When ZrTaN3 [Pnma] is calculated with r²SCAN, the ρ_calc is 9.83 g/cm³, the formation energy ΔEcp relative to the most competing phases is 75 meV atom⁻¹, the crystal binding energy relative to isolated atoms is 7.05 eV/atom and the N(EF) is 0.08 per eV per atom.
When Cr4 Ge3 [C2/m] is calculated with r²SCAN, the ρ_calc is 6.34 g/cm³, the crystal binding energy relative to isolated atoms is 3.30 eV/atom and the N(EF) is 0.488 per eV per atom.
When Al3 As2 Sb1 [Imm2] is calculated with r2SCAN+rVV10, the ρ_calc is 3.95 g/cm³, the formation energy ΔEcp relative to the most competing phases is 22 meV atom⁻¹ and the crystal binding energy relative to isolated atoms is 3.82 eV/atom.
When face-centered cubic zirconium is calculated with r²SCAN, the ρ_calc is 6.49 g/cm³, the crystal binding energy relative to isolated atoms is 5.62 eV/atom and the N(EF) is 1.431 per eV per atom. When Zr (P63/mmc) is measured, the density is 6500 kg/m³ (343 K) and the cohesive energy is 6.33 eV per atom (sublimation energy).
When Cr1 Ge1 Pd1 [P-62m] is calculated with r²SCAN, the ρ_calc is 8.25 g/cm³, the formation energy ΔEcp relative to the most competing phases is -11 meV atom⁻¹, the crystal binding energy relative to isolated atoms is 4.11 eV/atom and the N(EF) is 0.35 per eV per atom.
When Al1 Be2 N4 P1 [P-4m2] is calculated with r²SCAN, the ρ_calc is 3.23 g/cm³ and the crystal binding energy relative to isolated atoms is 5.22 eV/atom.
We ran r²SCAN on LaF (lanthanum monofluoride) [P4_2/mmc] and found that its ρ_calc is 5.48 g/cm³, its crystal binding energy relative to isolated atoms is 5.32 eV/atom and its N(EF) is 0.639 per eV per atom.
When Sb3 Sc1 Te6 [C2/m] is calculated with r2SCAN+rVV10, the ρ_calc is 6.02 g/cm³, the formation energy ΔEcp relative to the most competing phases is 19 meV atom⁻¹ and the crystal binding energy relative to isolated atoms is 3.20 eV/atom.
We ran vdW-DF3-opt2 on Rh1 S1 Sb1 Te2 [Pnma] and found that its ρ_calc is 6.98 g/cm³ and its formation energy ΔEcp relative to the most competing phases is 96 meV atom⁻¹.
We ran r2SCAN+rVV10 on Al1 Cd4 P1 Te4 [P2_1] and found that its ρ_calc is 5.40 g/cm³, its formation energy ΔEcp relative to the most competing phases is 34 meV atom⁻¹ and its crystal binding energy relative to isolated atoms is 2.79 eV/atom.
We ran r2SCAN+rVV10 on Ni2 Sb2 Te5 [P3m1] and found that its ρ_calc is 7.25 g/cm³, its formation energy ΔEcp relative to the most competing phases is 51 meV atom⁻¹, its crystal binding energy relative to isolated atoms is 3.26 eV/atom and its N(EF) is 0.38 per eV per atom.
We ran r2SCAN+rVV10 on Li2BaTe2 [P-3m1] and found that its ρ_calc is 4.33 g/cm³, its formation energy ΔEcp relative to the most competing phases is 18 meV atom⁻¹ and its crystal binding energy relative to isolated atoms is 3.62 eV/atom.
We ran PBEsol on Hf1 O6 Ru1 Y1 [P-31c] and found that its ρ_calc is 6.75 g/cm³ and its formation energy ΔEcp relative to the most competing phases is 84 meV atom⁻¹.
When In3 N2 Sr2 [P2_1/m] is calculated with r²SCAN, the ρ_calc is 6.17 g/cm³, the formation energy ΔEcp relative to the most competing phases is 55 meV atom⁻¹, the crystal binding energy relative to isolated atoms is 3.43 eV/atom and the N(EF) is 0.15 per eV per atom.
When As1 Ba1 Cr1 [P4/nmm] is calculated with r2SCAN+rVV10, the ρ_calc is 5.74 g/cm³, the formation energy ΔEcp relative to the most competing phases is 116 meV atom⁻¹, the crystal binding energy relative to isolated atoms is 3.79 eV/atom and the N(EF) is 0.08 per eV per atom.
When stannite Cu2ZnSiTe4 [I-42m] is calculated with r2SCAN+rVV10, the ρ_calc is 5.80 g/cm³ and the crystal binding energy relative to isolated atoms is 3.30 eV/atom. Experimentally, it has a density of 5.77 g/cm³ (stannite, 300 K, X-ray).